{"formula": "VAgGa2 intermetallic", "sg": "P4/mmm", "xc": "PET-OMAD-S (machine-learned potential)", "bulk modulus [GPa]": 115}
{"formula": "scandium hafnium nitride ScHf2N2", "sg": "Immm", "case": "on the lattice of ScTi2N2", "xc": "HSE", "density of states within about 0.2 eV of the Fermi level [states/eV per atom]": 0.410}
{"formula": "Al5C3N", "sg": "P6_3mc", "xc": "GW (G0W0@PBEsol)", "calculated smallest direct gap [eV]": 2.465}
{"formula": "zirconium selenide ZrSe3", "sg": "P2_1/m", "case": "+1% uniaxial strain along [010]", "xc": "r2SCAN+D3(BJ)", "energy relative to the unstrained cell [meV/atom]": 0.915, "uniaxial stress, positive in tension [GPa]": 1.215}
{"formula": "Mg4SSe3", "sg": "Pm-3m", "case": "+1.6% uniaxial strain along [110], other dimensions held", "xc": "HSE", "calculated smallest direct gap [eV]": 2.673}
{"formula": "HfPt2S3Se3", "sg": "P3m1", "xc": "rVV10", "calculated smallest direct gap [eV]": 0.791}
{"formula": "ordered Sn0.2Si0.8C", "sg": "I-4m2", "xc": "GGA-PBEsol", "elastic constant C33 [GPa]": 339.1, "elastic constant C44 [GPa]": 193.1, "Poisson's ratio (Hill average)": 0.194, "Vickers hardness (empirical estimate) [GPa]": 23.39, "longitudinal speed of sound in a polycrystal [km/s]": 9.777, "transverse speed of sound in a polycrystal [km/s]": 6.026}
{"formula": "ordered Sc0.8In0.2N", "sg": "Immm", "xc": "PET-OMAD-S (machine-learned potential)", "lowest optical phonon at the zone centre (negative if imaginary) [cm⁻¹]": 122.7}
{"formula": "Cu2CdPbS2Se2", "sg": "Fmm2", "xc": "SevenNet-l3i5 (machine-learned potential)", "formation energy [eV/atom]": -0.3}
{"formula": "cesium iron fluoride CsFeF6", "sg": "R-3m", "xc": "MACE-MPA-0 (machine-learned potential)", "remark": "doubtful: it relaxed to a cell whose proportions differ from the given one's by over 8%", "elastic constant C44 [GPa]": 10.71, "Poisson's ratio (Hill average)": 0.263, "longitudinal speed of sound in a polycrystal [km/s]": 3.142, "transverse speed of sound in a polycrystal [km/s]": 1.781, "elastic Debye temperature [K]": 218.8}
{"formula": "Y4Se3STe2", "sg": "C2", "xc": "TASK", "electron effective mass [m_e]": 0.47}
{"formula": "cesium rubidium magnesium phosphide CsRbMg2P2", "sg": "P4mm", "xc": "GGA-PBEsol", "electron effective mass [m_e]": 0.41}
{"formula": "titanium niobium carbide Ti4NbC4", "sg": "I4/m", "xc": "GGA-PBEsol", "elastic constant C33 [GPa]": 491.4, "elastic constant C44 [GPa]": 135.6, "Poisson's ratio (Hill average)": 0.213, "longitudinal speed of sound in a polycrystal [km/s]": 9.000, "transverse speed of sound in a polycrystal [km/s]": 5.433, "elastic Debye temperature [K]": 799.0}
{"formula": "TiTa3C2P2", "sg": "P3m1", "case": "on the lattice of TiV3C2P2", "xc": "GGA-PBEsol", "calculated band gap [eV]": 0.0}
{"formula": "Na4RaP2", "sg": "R-3m", "case": "-3% uniaxial strain along [1-100], other dimensions held", "xc": "r²SCAN", "energy relative to the unstrained cell [meV/atom]": 5.405, "uniaxial stress, positive in tension [GPa]": -2.263}
{"formula": "titanium hafnium molybdenum carbide TiHf3Mo2C3", "sg": "P3m1", "xc": "MACE-MPA-0 (machine-learned potential)", "lowest optical phonon at the zone centre (negative if imaginary) [cm⁻¹]": 23.50}
{"formula": "KZn2BO3Cl2", "sg": "R32", "xc": "DFT-LDA", "lowest optical phonon at the zone centre (negative if imaginary) [cm⁻¹]": 45.73}
{"formula": "Si11C", "sg": "P3m1", "xc": "GFN1-xTB (tight binding)", "volume [Å³/atom]": 20}
{"formula": "InAl7N5AsP2", "sg": "Pm", "case": "+2% uniaxial strain along [010], other dimensions held", "xc": "evGW@r2SCAN", "calculated smallest direct gap [eV]": 0.966}
{"formula": "CdMg4S4Se", "sg": "I-4m2", "case": "-1.5% biaxial strain in the (110) plane", "xc": "DD-r2SCANH", "calculated smallest direct gap [eV]": 4.571}
{"formula": "lutetium gold oxide LuAuO", "sg": "P4/nmm", "xc": "GGA-PBEsol", "lowest optical phonon at the zone centre (negative if imaginary) [cm⁻¹]": 40.85}
{"formula": "zirconium nitride Zr3N", "sg": "P6_322", "xc": "GGA-PBEsol", "formation energy [eV/atom]": -1.0}
{"formula": "NaLi2BiBr6", "sg": "R-3", "case": "+0.75% biaxial strain in the (0001) plane", "xc": "r2SCAN+SOC", "volume [Å³/atom]": 30}
{"formula": "γ-InSe", "sg": "R3m", "xc": "HSE06+D3", "lattice constant a [Å]": 4.026, "lattice constant c [Å]": 25.71, "density [g/cm³]": 5.352, "mean distance to the nearest neighbour [Å]": 2.639, "shortest distance from In to its first shell of neighbours [Å]": 2.639, "longest distance from In to its first shell of neighbours [Å]": 2.788, "lab value": "a = 4.002, c = 24.961 Å (γ, single crystal), density = 5.59 g/cm³ (rhombohedral)"}